Simulation summary

InGaZnO4 (amorphous), Zn atom (bonded to 3 O; to 4 O without the defect; 2.60 Å from the defect) at an O vacancy (charge 0; the missing O was bonded to 1 Ga and 3 Zn; nearest metals Ga at 1.5 Å, Zn at 1.5 Å, Zn at 2.6 Å, Zn at 2.7 Å and Ga at 3.6 Å) | r²SCAN (remark: such values missed their lab check; a learned potential made the glass) | ⁶⁷Zn NQCC (C_Q): 46.9 MHz | quadrupolar asymmetry parameter η_Q: 0.35
4H-SiC:Bi (P63mc, [Bi] = 1.0×10²¹ cm⁻³, 2.08% of C sites), periodic array of neutral dopants, site beside 4 Si (hexagonal), at the undoped r2SCAN lattice, site symmetry 3m | r²SCAN (remark: the same calculation in HSE06 missed its lab check; another form is close in energy, and other methods may prefer it) | relative shift in the optical (conductivity) effective mass caused by the spin–orbit interaction (undoped host, rigid-band model, matched electron concentration): 0.0 %
near-interfacial V_O in an amorphous Al2O3/SiO2 bilayer, both layers amorphous, 0.5 Å into the amorphous Al2O3 from interface 2, at a site bonded to 3 Al | TASK (remark: one site in one model; shallow levels aren't counted; includes a wider rearrangement of the stack; a lower structure may be missing) | stable charge state at the VBM of amorphous Al2O3: 2 e | q(E_F = E_CBM), a-Al2O3: 0.00 e
bixbyite In2O3 [Ia-3], vacancy of In next to a vacancy of O, charge 0, spin 1/2, on the In site with 6 O at a mean 2.19 Å, about C1 symmetry, nucleus: In with 6 O at 2.05 to 2.28 Å, 2.28 Å from the atom with the most spin | HSE (remark: this charge is never the stable one; the sign means little, as η is near 1) | ¹¹⁵In nuclear quadrupole coupling constant: 205 MHz | electric field gradient asymmetry parameter: 0.98
otherwise H-passivated Si(001)-(2×1) surface, band of the bend of CH bonded to C and Si (the 3rd highest in wavenumber of 3 such; one mode per cell) at the reacting site after the step C2H2(g) → C2H2* (at the two atoms of one dimer (bare Si and bare Si)), 2.4 nm² cell | r²SCAN+rVV10 (remark: not checked against measurements; this method's intensities are noisy on Si and Ge, and weak ones by twofold or more; the product may have lower forms) | IR intensity per cell with the field normal to the surface: 0.3 km/mol
a free-standing (100) film of 8 cation layers cut from tetragonal (P42/nmc) ZrO2, indexed on a 3.6 × 3.6 × 5.2 Å cell, with 1 HCl taken up on each face per 37 Å² cell | PBEsol on r²SCAN+rVV10 geometries (remark: not checked against measurements; rough, as the bare film leaves this phase) | integral adsorption energy per HCl, starting from the uncovered film (negative for exothermic uptake): -1.626 eV
AlN(10-10), with one OH on each top Al and one H on each top N, after adsorbing 4.3 HF per nm², 0.93 nm² cell | r²SCAN+rVV10 (remark: a rebuilt layer, which a real surface needn't reach; the starting surface has a lower form) | mean net atomic charge (Bader) of added F with 1 Al neighbors: -0.90 e | mean F-Al bond length for added F bonded to 1 Al: 1.701 Å
a-Si3N4 with 4.3 NH2/nm² and 4.3 NH/nm², reaction HCOOH → O2CH* + H* (by O-H scission, opening one of the surface's Si-N bonds), 1.16 nm² cell | r²SCAN+rVV10 (remark: not checked against measurements; its edge-sharing tetrahedra may be unusually reactive; one patch of a glass that a learned potential made; the slab has a lower form) | reaction energy with the products still adsorbed, referenced to the separated reactants: -0.95 eV